First-principles data

Formula & Symmetry & System & Theory & Density of states within about 0.4 eV of the Fermi energy [states/eV per atom] \\
\hline
TaW3Se8 & Pmm2 & neutral W_i, supercell of 24 atoms & optB88-vdW & 0.238 \\
Au2Cu2InSn3 & P3m1 & - & GGA-PBEsol & 0.313 \\